DFT results

[r²SCAN] RbAlO2 (Fd-3m, No. 227): net moment = 0.00 μB per atom
[r²SCAN] La3MgSb2 (P-4m2): net moment = 0.27 μB per atom